Simulation summary

ferroelectric orthorhombic hafnium dioxide, Ni$_\text{i}$; DFT-r2SCAN (remark: a lower state may be missing); unpaired electrons (charge +4): 0.0; unpaired electrons (charge +3): 1; unpaired electrons (charge +2): 2; unpaired electrons (charge +1): 1; unpaired electrons (charge 0): 0.0; unpaired electrons (charge -2): 0.0
hexagonal lanthanum(III) oxide, Ta$_\text{La}$; DFT-r2SCAN (remark: the spin is unsure); unpaired electrons (charge +2): 0.0; unpaired electrons (charge +1): 1; unpaired electrons (charge 0): 0.0; unpaired electrons (charge -3): 1; unpaired electrons (charge -4): 0.0; local moment on the Ta atom (charge +1, in its PAW sphere): 0.49 μB
h-boron nitride, Au$_\text{i}$; r²SCAN+rVV10 (remark: the spin is unsure; a lower state may be missing); unpaired electrons (charge +1): 0.0; unpaired electrons (charge 0): 1; unpaired electrons (charge -1): 0.0; local moment on the Au atom (charge 0, in its PAW sphere): 0.30 μB
ordered In$_{0.125}$Al$_{0.875}$N (Cm), Ar$_\text{i}$, alloy with ordered site occupancies; DFT-r2SCAN (remark: the spin is unsure; a lower state may be missing); unpaired electrons (charge +2): 0.0; unpaired electrons (charge +1): 1; unpaired electrons (charge 0): 0.0; local moment on the Ar atom (charge +1, in its PAW sphere): 0.12 μB
2H-molybdenum(IV) selenide, N$_\text{Se}$; r²SCAN+rVV10; unpaired electrons (charge 0): 1; unpaired electrons (charge -1): 0.0; local moment on the N atom (charge 0, in its PAW sphere): 0.15 μB
diamond cubic elemental silicon (Fd$\bar{3}$m), Ga$_\text{Si}$; DFT-r2SCAN; unpaired electrons (charge 0): 1; unpaired electrons (charge -1): 0.0; local moment on the Ga atom (charge 0, in its PAW sphere): 0.05 μB
alpha-Al2O3 (R-3c), interstitial P; DFT-r2SCAN (remark: the spin is unsure; a lower state may be missing); unpaired electrons (charge +5): 0.0; unpaired electrons (charge +4): 1; unpaired electrons (charge +3): 0.0; unpaired electrons (charge +1): 0.0; unpaired electrons (charge -1): 0.0; unpaired electrons (charge -3): 0.0
Si2ON2 (Cmc21), B on Si's site; DFT-r2SCAN; unpaired electrons (charge 0): 1; unpaired electrons (charge -1): 0.0